Calculated properties

With HISS, we obtain for an O dangling bond (backed by three Hf) with F in place of the O near the interface of amorphous HfO2 on monolayer WS2 (within non-crystalline HfO2, 1.5 Å from interface no. 2) (remark: one site in one model; not checked against measurements) a passivation reaction energy (negative if exothermic) exchanging atoms with F2 molecules and O2 molecules (Fermi level at mid-gap of monolayer WS2) of -2.71 eV.